Calculated properties

| formula | space group | theory | DD-r²SCANH direct–fundamental gap difference E$_{g}$,dir − E$_{g}$ [eV] |
|---|---|---|---|
| Ag2CuTaTe4 | P-42m | DD-r2SCANH with spin-orbit coupling | 0.51 |